DFT results

r²SCAN gives Ta incorporated on the Mo sublattice in tetragonal FeMoTi6 (I4/mmm) (1 in 4) a density of states within about 0.4 eV of the Fermi level of 1.361 states/eV per atom. r²SCAN predicts that monoclinic Ca2N3PSnZr (Pm) has an energy of formation of -0.9 eV/atom. BEEF-vdW gives hexagonal Se5TeZr6 (P-62m) a density of states within about 0.4 eV of the Fermi level of 0.430 states/eV per atom and an energy of mixing from ZrTe and ZrSe in the P63/mmc structure of 21.04 meV/atom. r²SCAN predicts that tetragonal Ca2CoNi3P4 (P-4m2) has a density of states within about 0.4 eV of the Fermi level of 0.443 states/eV per atom, a spin polarisation near the Fermi level of -3.86 % and a largest spin moment on one atom of 1.303 μB. N12-SX gives As incorporated on the O sublattice (site 7 of 7) in monoclinic Mo2O9Zn3 (P21/m) (1 in 18) a theoretical widest gap near the Fermi level of 1.559 eV, a theoretical gap between filled and empty levels of 1.559 eV, a net spin moment of the cell of 1 μB and a largest spin moment on one atom of 0.358 μB. r²SCAN predicts that P incorporated on the O sublattice (3-fold site) in tilasite (AsCaFMgO4) (4.17% P) has a net spin moment of the cell of 1 μB and a largest spin moment on one atom of 0.402 μB. GGA-PBEsol predicts that LuLaO2 (R-3m) (remark: doubtful) has a mean Fermi velocity of 4.670 10⁵ m/s. rev-vdW-DF2 gives tetragonal NTiV2 (P4/nmm) a density of states within about 0.2 eV of the Fermi level of 0.796 states/eV per atom. HSE gives monoclinic AsKO4Zn (C2) a volume of 18 Å³/atom. rVV10 gives P incorporated on the Se sublattice (site 1 of 5) in monoclinic ordered NbMoS1.5Se2.5 (Cm) (1 in 15) a density of states within about 0.4 eV of the Fermi level of 0.494 states/eV per atom. HISS predicts that the (010) surface of alpha-OsP4 (14.0 Å film) has an electron affinity of 4.8 eV. HSE predicts that the (100) surface of tetragonal Pt2ScSi2 (P4/nmm) (11.6 Å film) (remark: doubtful: it includes the strain energy of another functional's geometry) has a surface energy of 1.6 J/m2. GGA-PBEsol predicts that a neutral Zr vacancy in Hf3ZrP4 (P3m1) (32-atom cell) has a density of states within about 0.4 eV of the Fermi level of 0.333 states/eV per atom. r²SCAN predicts that the (110) surface of tetragonal CuFePd2 (P4/mmm) (5.8 Å film) has a net moment of 1.0 μB/atom. HSE gives ScV2Ga4 (I4/mmm) a theoretical band gap of 0.0 eV. LDA gives the (100) surface of U2Ir2Sn (P4/mbm) (3.8 Å film) a work function of 3.7 eV. GGA-PBEsol predicts that the (100) surface of CoAlGe (P4/nmm) (7.8 Å film) has a surface energy of 1.6 J/m2. MACE-MPA-0 (machine-learned potential) gives tetragonal BaNiP2V (I-4m2) an elastic constant C44 of 42.33 GPa, a Poisson's ratio (Hill average) of 0.264, a longitudinal speed of sound in a polycrystal of 5.038 km/s, a transverse speed of sound in a polycrystal of 2.853 km/s and an elastic Debye temperature of 350.1 K. GGA-PBEsol predicts that WC-type MoN has a density of states within about 0.4 eV of the Fermi level of 0.551 states/eV per atom. HSE predicts that Nb incorporated on the Sn sublattice in chalcopyrite Sb2SnZn (1 in 8) has a theoretical widest gap near the Fermi level of 0.368 eV, a theoretical gap between filled and empty levels of 0.368 eV, a net spin moment of the cell of 1 μB and a largest spin moment on one atom of 0.831 μB. Experimentally, undoped Sb2SnZn (chalcopyrite, I-42d) has a band gap of 0.4 eV. HISS predicts that the neutral C vacancy (site 3 of 5) in rhombohedral C5MoTi2Zr2 (R3m) (40-atom cell) has a density of states within about 0.4 eV of the Fermi level of 0.187 states/eV per atom. r²SCAN predicts that Ti incorporated on the U sublattice in cubic Cu4PdU (F-43m) (25% Ti) has a lattice constant a of 6.911 Å, a mean distance from the doped site to its 16 nearest neighbours of 2.865 Å and a change in volume per atom of -2.719 %. r2SCAN+SOC gives orthorhombic CuNb2Si2 (Immm) a density of states within about 0.2 eV of the Fermi level of 0.427 states/eV per atom. DD-RSH-CAM predicts that Cr substituting for Zn in zinc-blende ZnS (F-43m) (1 in 16) (remark: doubtful) has a theoretical widest gap near the Fermi level of 2.391 eV and a theoretical gap between filled and empty levels of 2.391 eV. As measured, undoped ZnS (β, F-43m) has a band gap of 3.6 eV (0 K). GGA-PBEsol gives a neutral H interstitial in TaIr2Ga (P4/mmm) (32-atom cell) a density of states within about 0.4 eV of the Fermi level of 0.365 states/eV per atom. HSE gives the (100) surface of tetragonal CuGe2PtSr (I-4m2) (6.4 Å film) (remark: doubtful: it includes the strain energy of another functional's geometry) a surface energy of 0.9 J/m2. r2SCAN+rVV10 gives Sb incorporated on the Pb sublattice (site 2 of 4) in triclinic ordered PbS0.125Te0.875 (P-1) (1 in 16) a substitution energy of 1.6 eV. r²SCAN gives the (010) surface of monoclinic Co3FePt (P21/m) (7.2 Å film) a mean distance to the nearest neighbour of 2.419 Å, a distance between the film's outermost nuclei of 5.543 Å and a shortest distance between two atoms of 2.379 Å. GGA-PBEsol gives orthorhombic Ag2Cu2O3 (Fddd) a density of states within about 0.4 eV of the Fermi level of 0.421 states/eV per atom, a spin polarisation near the Fermi level of 7.24 % and a largest spin moment on one atom of 0.156 μB. PET-MAD-S 1.6 (machine-learned potential) predicts that neutral antisite Ge on the Te sublattice (site 4 of 4) in monoclinic Ge7SSe2Te4 (Cm) (42-atom cell, from the pure elements) has a defect formation energy of 1.3 eV. HSE gives triclinic As14Au2Te19 (P1) (close pair) (remark: doubtful: it includes the strain energy of another functional's geometry) an interaction energy of the pair (negative for attraction) of -0.441 eV. r²SCAN gives the (010) surface of monoclinic AsGa4N3 (Cm) (6.7 Å film) an ionization energy of 5.4 eV.